First-principles data

optB88-vdW predicts that a (001) film of Rh$_{2}$B (around 8 angstroms thick, outermost rhodium swapped out for ruthenium) has an E$_{vac}$ − E$_{F}$ of 5.39 eV.